First-principles data

With r2SCAN+rVV10, we obtain for an In atom (in CH3In; bonded to C, and to 3 Pt of the surface) of reacted InMe3 (split into CH3In (on Pt) and 2 × CH3 (on Pt)) on clean Pt(111) surface (coverage = 0.94/nm2) (remark: other products may be lower) an In-C bond distance of 2.14 Å, a shortest adsorbate–surface In–Pt distance of 2.63 Å, a largest In(adsorbate)–Pt(surface) bond distance of 2.68 Å and a height along the surface normal, measured from the adsorbate-free slab's topmost heavy atom of 2.1 Å.